Calculated properties

ordered Ba0.5Sr0.5TiN2 (I-4, #82) / WC (remark: doubtful: it includes the strain energy of another functional's geometry) / enthalpy of mixing ΔH_mix from the I-42d end members BaTiN2 and SrTiN2: 13.63 meV per atom